Calculated properties

r2SCAN gives the C–Zr complex (C_N–Zr_Al) in wurtzite AlN (No. 186) (charge state 0) a Bader charge of Al (mean over 3 atoms 2.4 Å from the defect's centre) of 2.37 e, a Bader charge of N (mean over 3 atoms 2.5 Å from the defect's centre) of -2.21 e, a Bader charge of N (mean over 6 atoms 3.9 Å from the defect's centre) of -2.40 e, a Bader charge of Al (mean over 3 atoms 3.9 Å from the defect's centre) of 2.40 e, a Bader charge of Al (one atom 4.0 Å from the defect's centre) of 2.40 e and a Bader charge of Al (one atom 5.9 Å from the defect's centre) of 2.40 e.